DFT results

Task: estimate the r²SCAN on HSE06 geometries result for B on N's site next to Mg on B's site in h-BN (P63/mmc) (at the measured lattice, charge +2, spin 1/2, about Cs symmetry, nucleus: Mg with 3 N at 2.15 to 2.18 Å and 1 B at 2.28 Å, part of the defect, 2.28 Å from the atom with the most spin) (remark: the isotropic part lacks core polarization).
Answer: A$_{iso}$(²⁵Mg) -23.0 MHz and anisotropic ²⁵Mg hyperfine coupling constant b (A∥ = a + 2b) -0.65 MHz

Q: What does r²SCAN on HSE06 geometries give for Sc on Mg's site next to a vacancy of Mg in MgO (Fm-3m) (charge +1, spin 1, about C2v symmetry, nucleus: Mg with 6 O at 2.06 to 2.12 Å, 2.12 Å from the atom with the most spin) (remark: HSE06, which gave the structure, may spread the hole too far; the isotropic part lacks core polarization)?
A: The A$_{iso}$(²⁵Mg) is 1.73 MHz and the anisotropic ²⁵Mg hyperfine coupling constant b (A∥ = a + 2b) is 0.06 MHz.

Q: What does hybrid DFT (HSE06) give for the magnesium–nitrogen complex (Mg$_\text{Al}$–N$_\text{O}$) in theta-alumina (charge +1, spin 1/2, on the O site with 3 Al at a mean 1.83 Å and the Al site with 6 O at a mean 1.93 Å, about C1 symmetry, nucleus: Mg with 5 O at 1.94 to 2.08 Å, part of the defect, 2.75 Å from the atom with the most spin) (remark: the isotropic part lacks core polarization)?
A: The A$_{iso}$(²⁵Mg) is 0.15 MHz and the anisotropic ²⁵Mg hyperfine coupling constant b (A∥ = a + 2b) is -0.33 MHz.

Task: estimate the hybrid DFT (HSE06) result for the beryllium–magnesium complex (Be$_\text{Al}$–Mg$_\text{Al}$) in 2H-aluminum nitride (charge 0, spin 1, about C1 symmetry, nucleus: Mg with 4 N at 1.99 to 2.21 Å, part of the defect, 3.8 Å from the atom with the most spin) (remark: the isotropic part lacks core polarization).
Answer: A$_{iso}$(²⁵Mg) 2.17 MHz and anisotropic ²⁵Mg hyperfine coupling constant b (A∥ = a + 2b) -1.13 MHz